First-principles data

## symmetric tilt boundary Σ99 (557)[1-10] in Al (fcc)
RPBE results
remark: the same calculation in r2SCAN missed its lab check
grain boundary energy: 0.397 J/m²

## one Pd adatom on freestanding perfect 1H-MoS2 monolayer with the in-plane lattice expanded by 4% biaxially
rev-vdW-DF2 on r2SCAN+rVV10 geometries results
remark: the same calculation in r2SCAN+rVV10 missed its lab check
binding energy (at its deepest site, against the free atom, positive if bound): 2.57 eV
energy relative to the free atom (at the transition state for passing through): 0.63 eV

## methylated amorphous SiO2 with 2.8 × 10¹⁴ Si-CH3/cm² and 1.4 × 10¹⁴ OH/cm² (SiOCH model), reaction OH* + OctPO3H2 → C8H18O3P* + H2O (OctPO3H2 = octylphosphonic acid), 2.90 nm² supercell
ωB97M-V//r2SCAN+rVV10 results
remark: r2SCAN+rVV10 missed its lab check on barriers; one patch of a glass that a learned potential made; the slab may have a lower form
activation barrier (from the adsorbed state): 0.75 eV
transition-state energy (relative to the separated reactants): -0.77 eV

## t-phase ZrO2 (P42/nmc) with 3.12% Ba (cation-site basis) and 1.56% compensating O vacancies (O-site basis), in-plane lattice fixed to the polar phase's (001) plane at -2% biaxial strain, most stable orientation of this phase, one Zr31BaO63 special quasirandom structure
r2SCAN+rVV10 results
effective coordination number of Ba: 7.4
mean bond length of Ba: 2.577 Å
effective coordination number of Zr: 6.5
mean bond length of Zr: 2.139 Å
effective coordination number of O: 3.2
mean bond length of O: 2.143 Å

## monolayer of MoS2, one impact of a neutral 25 eV Ar atom, incident along the normal, on a line that passes 1.44 Å from S at the top and 1.89 Å from S at the top, slab at 0 K, at the moment of the greatest force on the projectile
PBEsol on r2SCAN geometries results
remark: not checked against measurements; one trajectory, not a mean
potential energy (relative to the slab at rest and the projectile far away): 9.29 eV

## gaseous CoCl2(PMe3), name: dichloro(trimethylphosphine)cobalt
binary-encounter-Bethe (BEB) theory on Hartree-Fock orbitals with an ωB97M-V threshold results
remark: not checked against measurements; its ionization threshold is unsure; Hartree-Fock's electronic state may differ from DFT's
total electron-impact ionization cross section at 70 eV: 20.4 Å²
total electron-impact ionization cross section at 100 eV: 19.9 Å²
total electron-impact ionization cross section at 200 eV: 15.9 Å²
total electron-impact ionization cross section at 500 eV: 9.48 Å²
total electron-impact ionization cross section at 1000 eV: 5.80 Å²

## bare NiAl(110), F atom (bonded to Si, and to Al of the surface) of intact adsorbed SiMe3F, coverage 1.08 per nm²
PBEsol ΔSCF on r2SCAN+rVV10 geometries results
remark: not checked against measurements; the hole is probably overscreened in this small cell
core-level F 1s binding-energy shift (relative to F bonded to Si in gaseous SiMe3F, after adding the adsorbate-free surface's work function): -0.17 eV

## t-phase HfO2 (space group P42/nmc) with 6.25 cation% Sn, in-plane lattice fixed to the polar phase's (001) plane at -2% biaxial strain, most stable orientation of this phase, one Hf30Sn2O64 special quasirandom structure
r2SCAN+rVV10 results
remark: not checked against measurements; the tetragonal cell is distorted, and is tetragonal only on average
mean optical permittivity: 4.67

## rutile germania, Y_Ge, q = -1, defect density 1×10²⁰ cm⁻³, without phonon-carrier scattering
HSE06 (partly with r2SCAN force constants) + T-matrix and Boltzmann transport results
remark: the same calculation in r2SCAN missed its lab check on dopants that give free carriers
mean phonon-defect scattering rate from the mass change alone (1.5 THz): 0.0082 ns⁻¹
mean phonon-defect scattering rate from the mass change alone (2 THz): 0.028 ns⁻¹
mean phonon-defect scattering rate from the mass change alone (3 THz): 0.19 ns⁻¹
mean phonon-defect scattering rate from the mass change alone (4 THz): 1.2 ns⁻¹
mean phonon-defect scattering rate from the mass change alone (6 THz): 6.6 ns⁻¹
mean phonon-defect scattering rate from the mass change alone (8 THz): 4.0 ns⁻¹

## ligand exchange reaction [PtCl(H2O)3]⁺ + Cl⁻ → [PtCl2(H2O)2] + H2O in water
r2SCAN-D4/SMD//B3LYP-D4 with no outer waters results
remark: the same calculation in ωB97M-V/SMD missed its lab check; the method's mean absolute error on like measurements is 8.8 log units
log10 of the binding constant at 25 °C: 16.0

## a-In-Zn-O (cation ratio In:Zn = 1:1), O atom (neighbours Zn at 1.85 Å (which has 3 O), In at 2.09 Å (5 O), Zn at 2.10 Å (4 O), Zn at 2.22 Å (4 O); 2.76 Å from the defect) at an O vacancy (charge 0; the missing O was bonded to 2 In and 3 Zn; nearest metals Zn at 1.7 Å, In at 2.0 Å, Zn at 2.2 Å, Zn at 2.6 Å and In at 2.6 Å), broadening of 1 eV, energy axis shifted so the ZnO peak matches experiment
r2SCAN with half a core hole results
remark: not checked against measurements; a learned potential made the glass
peak cross-section of the O K-edge absorption (1st of 3 peaks): 1.03 Mb
peak cross-section of the O K-edge absorption (2nd of 3 peaks): 0.92 Mb
peak cross-section of the O K-edge absorption (3rd of 3 peaks): 0.47 Mb

## thermal ALD of Ir on Ir(111) from IrCp(CO)2, then NH3, doses: 10 Pa for 2 s then 100 Pa for 10 s, with 5 s purges
a mean-field microkinetic model on r2SCAN+rVV10//rev-vdW-DF2 (worse than guessing on published processes) results
remark: this model missed its lab check; the precursor already loosens a ligand as it lands; the model has no sink for the precursor's carbon, so any that stays limits growth; no growth of Ir, with solid C favoured; that may be false, as this functional puts deposition too far uphill
net Ir growth per cycle (100 °C): 0.00 atoms/nm²
net Ir growth per cycle (200 °C): 0.00 atoms/nm²
net Ir growth per cycle (300 °C): 0.00 atoms/nm²
net Ir growth per cycle (400 °C): 0.00 atoms/nm²